Simulation summary

In2SSe2 in Cc, No. 9 | DFT (PBEsol) (remark: doubtful) | average ε∞ 7.449 | long-wavelength refractive index n∞ averaged over polarisation directions 2.729
BaSrCa2S4 in Cmmm, No. 65 | r2SCAN meta-GGA | average ε∞ 4.482 | long-wavelength refractive index n∞ averaged over polarisation directions 2.117
MgCdTeS in Cm, No. 8 | DFT (PBEsol) (remark: doubtful) | average ε∞ 6.264 | long-wavelength refractive index n∞ averaged over polarisation directions 2.503
AgAuAs2O4 in Pm, No. 6 | DFT (PBEsol) | average ε∞ 7.254 | long-wavelength refractive index n∞ averaged over polarisation directions 2.693
SrCa2Mg6Sb6 in P-31m | DFT (PBEsol) | average ε∞ 10.58 | average lattice thermal conductivity at 300 K 4.407 W/(m K) | basal-plane (⊥ c) lattice thermal conductivity at T = 300 K 4.463 W/(m K) | κL along the c axis at 300 K 4.296 W/(m K) | average lattice thermal conductivity of the isotopically pure crystal at 300 K 4.452 W/(m K) | long-wavelength refractive index n∞ averaged over polarisation directions 3.253
BaBO3 in P1, No. 1 | r2SCAN+D3(BJ) | average ε∞ 2.791 | long-wavelength refractive index n∞ averaged over polarisation directions 1.671
InGa2Al2P5 in I-4m2 | DFT (PBEsol) (remark: doubtful) | average ε∞ 9.764 | long-wavelength refractive index n∞ averaged over polarisation directions 3.125
InGaSSe2 in Cc, No. 9 | DFT (PBEsol) | average ε∞ 5.687 | long-wavelength refractive index n∞ averaged over polarisation directions 2.385
Li2InI3 in P-4m2, No. 115, 4 GPa | DFT (PBEsol) | average ε∞ 5.397 | long-wavelength refractive index n∞ averaged over polarisation directions 2.323 | birefringence Δn (ne − no) -0.161
CaAl2Se3S in Ccc2, No. 37 | r2SCAN meta-GGA | average ε∞ 5.072 | long-wavelength refractive index n∞ averaged over polarisation directions 2.252
RbPSe3 in Immm, No. 71 | DFT (PBEsol) (remark: doubtful) | average ε∞ 6.430 | long-wavelength refractive index n∞ averaged over polarisation directions 2.536
Na2LiAg3C6 in R32 | r2SCAN meta-GGA | average ε∞ 3.577 | long-wavelength refractive index n∞ averaged over polarisation directions 1.891 | birefringence Δn (ne − no) 0.467
ScInZnSe3 in Cmcm, No. 63 | r2SCAN meta-GGA | average ε∞ 8.813 | long-wavelength refractive index n∞ averaged over polarisation directions 2.969
Y3TaS7 in Cmcm, No. 63 | DFT (PBEsol) (remark: doubtful) | average ε∞ 11.00 | long-wavelength refractive index n∞ averaged over polarisation directions 3.317
NaBrF2 in P63/mmc | HLE16 | average ε∞ 2.049 | long-wavelength refractive index n∞ averaged over polarisation directions 1.431
AgTl2TaO4 in Cm, No. 8 | DFT (PBEsol) | average ε∞ 5.484 | long-wavelength refractive index n∞ averaged over polarisation directions 2.342
Rb3I2Cl in Cmcm, No. 63 | DFT (PBEsol) | average ε∞ 2.746 | long-wavelength refractive index n∞ averaged over polarisation directions 1.657
ordered AlP0.8Sb0.2 in I-4m2, No. 119 | DFT (PBEsol) (remark: doubtful) | average ε∞ 9.154 | long-wavelength refractive index n∞ averaged over polarisation directions 3.026
CsSbTeO6 in P312 | AK13 | average ε∞ 2.712 | long-wavelength refractive index n∞ averaged over polarisation directions 1.647 | birefringence Δn (ne − no) -0.198
Sr2Cd2In6O12Te in Fmm2, No. 42 | r2SCAN+D3(BJ)-ATM (remark: doubtful) | average ε∞ 3.695 | long-wavelength refractive index n∞ averaged over polarisation directions 1.922
Rb2PdS2 in Immm, No. 71 | r2SCAN+D3(BJ) | average ε∞ 5.097 | long-wavelength refractive index n∞ averaged over polarisation directions 2.258
NaAlPH in P63mc, No. 186 | AM05 | average ε∞ 5.858 | long-wavelength refractive index n∞ averaged over polarisation directions 2.420 | birefringence Δn (ne − no) -0.407
Ir2SbAsSe2 in P21, No. 4, -0.75% [001] uniaxial strain | r2SCAN+D3(BJ)-ATM | average ε∞ 15.72 | long-wavelength refractive index n∞ averaged over polarisation directions 3.965
K2Na2SiCN4 in Cm, No. 8 | DFT (PBEsol) (remark: doubtful) | average ε∞ 3.306 | long-wavelength refractive index n∞ averaged over polarisation directions 1.818